r2SCAN run on HfMnCrO6 [P312] (remark: doubtful) finished: electronic density of states near the Fermi level (within about 0.2 eV) = 0.393 states/eV per atom
r2SCAN+rVV10 run on PbFe4As10O22 [P-1], +1% (001) biaxial strain (remark: not the ground state) finished: maximum spin magnetic moment on a single atom = 4.084 μ_B
r2SCAN run on Y3PtAg2 [P4/mmm] finished: volumetric mass density = 8.182 g/cm³, mean nearest-neighbour (NN) spacing = 3.064 Å, lattice constant a = 3.556 Å, c lattice constant = 10.88 Å, mean Pt-site bond distance (CN = 8) = 3.016 Å
PBEsol run on PdAgZnTl [F-43m] finished: lowest zone-centre optic mode frequency (negative when imaginary) = 92.47 cm⁻¹
HSE06+D3(BJ) run on C2H4Sb4 [Cc], at a pressure of 4.5 GPa finished: calculated band gap = 0.00 eV
MACE-MPA-0+D3(BJ) (machine-learned potential) run on ordered Bi2Se1.5Te1.5 [R3m] finished: atomic volume = 31.2 Å3/atom
SevenNet-l3i5 (machine-learned potential) run on ordered BaSi0.25Ge0.75 [Cm] finished: lowest zone-centre optic mode frequency (negative when imaginary) = 48.35 cm⁻¹
PBEsol run on Ba2BiI [P4/mmm] (remark: without LO-TO splitting) finished: maximum zone-center phonon frequency (no LO-TO splitting) = 108 cm⁻¹
r2SCAN run on CrRuGa [P3m1] finished: formation enthalpy = -0.13 eV atom⁻¹
PBEsol run on YLuSi2 [Amm2] finished: lowest zone-centre optic mode frequency (negative when imaginary) = 130.7 cm⁻¹
PBEsol run on Pt4NiCd [P4/mmm] finished: lowest zone-centre optic mode frequency (negative when imaginary) = 57.85 cm⁻¹
r2SCAN run on NaTlIn2Cl4 [P2/m] (remark: doubtful) finished: mh* (harmonic average over directions) = 0.391 m₀